Ga3AlPAs3 in P3m1, (11-20) surface, 4.0 Å film by AM05 -> conduction band minimum below the vacuum level 3.50 eV
ordered Mg0.2Zn0.8S0.8Te0.2(11-20) in R3m, no. 160, 3.9 Å film by r2SCAN+rVV10+SOC -> conduction band minimum below the vacuum level 2.91 eV
BaMnF4 (barium manganese fluoride) in Cmc2_1, no. 36, (010) facet, 15.1 Å film by PBEsol (remark: not the ground state) -> conduction band minimum below the vacuum level 2.02 eV
ordered In0.6Al0.4P0.2As0.8(100) in Imm2, no. 44, 8.3 Å film by r2SCAN+D3(BJ) -> conduction band minimum below the vacuum level 3.96 eV
ordered In0.5Ga0.5Se0.75Te0.25, neutral vacancy on the Se sublattice (site 2 of 3) in a sheet, 32-atom cell by vdW-DF2 (remark: doubtful) -> conduction band minimum below the vacuum level 4.85 eV
HfPt2S6 in R-3, no. 148, two-dimensional (2D) nanosheet, 3 layers by vdW-DF3-opt1 -> conduction band minimum below the vacuum level 4.93 eV
Cs3Bi2Cl9 in P321, (10-11) surface, 10.8 Å film by r2SCAN -> conduction band minimum below the vacuum level 3.08 eV
Cu2ZnSnSeTe3(010) in Cm, no. 8, 4.2 Å film by GAM -> conduction band minimum below the vacuum level 4.25 eV